DFT results

Formula, Symmetry, Case, Method, Remark, Result, experimental value
CuCaGe, "P-6m2, #187", on the lattice of SrCuGe, PBEsol, -, DOS within ~0.2 eV of E_F 0.524 states/eV per atom; Fermi velocity averaged over the Fermi surface 5.735 10⁵ m/s; isotropically averaged Drude plasma energy 5.026 eV; basal-plane Drude plasma energy ħω_p 5.768 eV; intraband plasma energy for polarisation parallel to the c axis 3.037 eV; direction-averaged resistivity scaling figure of merit (ρ_0λ) 13.92 10⁻¹⁶ Ω m², -
GaCsSe2, "C2/c, #15", at 0.5 GPa, r2SCAN, -, longest Ga–neighbour distance in the first coordination sphere 2.417 Å; relative volume variation -3.510 %, -
IrPO4, "I41md, #109", -, MACE-MPA-0 (machine-learned potential), -, max. Γ phonon freq. (computed cell) 862.3 cm-1, -
GaRuSr2, "R3m, #160", at 3 GPa, r2SCAN, -, cell length a 4.213 Å; cell parameter along the c axis 23.34 Å; theoretical density 4.805 g/cm^3; mean nearest-neighbour distance 2.816 Å; minimum first-shell coordination distance d_min of Ru 2.432 Å; longest Ru–neighbour distance in the first coordination sphere 2.432 Å, -
Ca2Co3Au, R-3m, -, r2SCAN, -, V/N 17.1 Å^3/atom, -
PbSn5Te6, "P-31m, #162", -, r2SCAN, -, DOS within ~0.4 eV of E_F 0.176 states/eV per atom; max. Γ phonon freq. (computed cell) 129.4 cm-1; ΔH_mix relative to PbTe (P63/mmc) and SnTe (P63/mmc) 1.770 meV per atom, -
GeS2, "Ibam, #72", on the lattice of SiS2, LDA, -, lowest ω_opt(Γ) (< 0 if imaginary) 89.31 cm-1, -
Cd4TeS3, P-43m, -, r2SCAN, -, isotropic average of the lattice thermal conductivity tensor at room temperature 5.980 W/(m K); average lattice thermal conductivity of the isotopically pure crystal at room temperature 6.108 W/(m K), -
Bi2CaS4, "C2/m, #12", -, PBEsol, -, reciprocal of the direction-averaged inverse hole effective mass 0.852 m0; arithmetic mean of the Voigt and Reuss shear moduli 18.57 GPa; Young's modulus (Voigt–Reuss–Hill average) 46.15 GPa; max. Γ phonon freq. (computed cell) 264.4 cm-1; Poisson's ratio (Voigt–Reuss–Hill average) 0.243; polycrystalline longitudinal elastic wave velocity v_l 3.281 km/s, -
MgCd2SeTe2, "Imm2, #44", -, PBEsol, -, lowest ω_opt(Γ) (< 0 if imaginary) 33.88 cm-1, -
AlAgSe2, "P42/m, #84", -, WC, doubtful: it includes the strain energy of another functional's geometry, relative energy vs. the P-4m2 polymorph 36.54 meV per atom, -
cubic SnO2, "Pa-3, #205", -, MS1, -, theoretical VBM–CBM gap 1.51 eV, "SnO2 (tetragonal, P42/mnm): band gap = 3.54 eV (300 K)"